RbIrPbH6 (space group #160) by r2SCAN => signed distance to the hull of all other phases (positive above) -6 meV per atom